S at the Ru(0001)/TiN(111) coincidence interface with N-terminated TiN, one solute atom per 1.01 nm², matched at 16:13 surface cells, rotated by 13.9°, TiN strained by 0.3% and 0.3% / RPBE (remark: not checked against measurements; an idealized interface, with no sites tried inside the TiN) / lowest segregation energy, referenced to a substitutional site in bulk Ru (negative values favour segregation) -1.82 eV
Mo(110) with no preadsorbed species, band of the antisymmetric Mo-N stretch of NH bonded to three Mo (the higher in wavenumber of 2 such; one mode per cell) at the reacting site after the step NH2* → NH* + H* (earlier: NH2 is adsorbed alone), 1.1 nm² cell / r2SCAN+rVV10 (remark: such values missed their lab check in r2SCAN+rVV10; the product may have lower forms) / ν̃_harm 429 1/cm / ω_harm (D in place of H) 405 1/cm
amorphous In-Ga oxide (In:Ga = 3:1), Ga atom (bonded to 5 O; 3.92 Å from the defect) at an O vacancy (charge +2; the missing O was bonded to 2 In and 1 Ga; nearest metals In at 2.3 Å, Ga at 2.3 Å, In at 2.4 Å, Ga at 3.2 Å and In at 3.4 Å) / HSE06 on r2SCAN geometries (remark: such values missed their lab check; a learned potential made the glass; includes a lasting rearrangement of the glass; the sign means little, as η is near 1) / ⁷¹Ga quadrupole coupling constant (C_Q) 10.6 MHz
HCOOH(ads) → COOH(ads) + H(ads) on Ru(10-15) with 2.2 nm⁻² of preadsorbed trimethylenemethane, 1.35 nm² cell, tmm: trimethylenemethane / RPBE//rev-vdW-DF2 (remark: the layer rearranges into a lower form than its reference; the layer has a lower arrangement that the search missed; the barrier may be too high, as the path starts above the reactants' lowest state; counts from the reactant's rearranged layer; the top may be too high, as its layer is in a higher form than the reactant's; the search may have missed a lower arrangement of the layer) / reverse activation barrier from the separately adsorbed products 1.07 eV
hydroxylated α-Al2O3(0001), with 15.3 bridging OH per nm², Al atom (bonded to 3 C, and to O of the surface) of intact adsorbed Al(iBu)3, coverage 0.73 per nm² / HSE06 ΔSCF on r2SCAN+rVV10 geometries (remark: its lab check passed, but had no case like this; its calibration, in a metal, may not carry over) / EB(Al 2p3/2) (adsorbate-free surface E_vac = 0, calibrated to one experimental line) 76.60 eV
(2×1) Ge(100) with one iodine atom chemisorbed on each atom of the surface dimers, etch step (*Ge)2(*GeI)GeI + HI(g) → (*Ge)(*GeI)GeI2 + *GeH (HI breaking the Ge-Ge back bond), 1.28 nm² cell / HSE06-D3(BJ)//r2SCAN+rVV10 with a ωB97M-V cluster correction (remark: r2SCAN+rVV10 missed its lab check on barriers; a higher saddle may lie on the way; a lower path may exist) / energy barrier from the adsorbed reactants to the transition state 2.88 eV / E(TS) − E(separated reactants) 2.60 eV / reverse barrier height 1.66 eV / overall forward barrier (maximum energy rise between any two states in reaction order) 2.88 eV
zinc-blende GaAs, (Ga_As–B_Ga) defect complex, charge -1, spin 1/2, about Cs symmetry, nucleus: Ga with 1 Ga at 2.43 Å and 3 As at 2.48 to 2.50 Å, 2.43 Å from the atom with the most spin / HSE06 (remark: rough, as it's sensitive to the k-mesh; the isotropic part lacks core polarization) / ⁶⁹Ga principal hyperfine coupling constant (smallest in magnitude) -61.8 MHz / intermediate-magnitude principal value of the ⁶⁹Ga hyperfine tensor -62.6 MHz / gallium-69 hyperfine parameter along the principal axis of strongest coupling -63.2 MHz
decomposition of the SiH adsorbate to H and Si adatoms on iridium (100) / optB88-vdW//rev-vdW-DF2 (remark: not checked against measurements) / reaction energy relative to isolated adsorbed species, without coadsorbate interactions -0.09 eV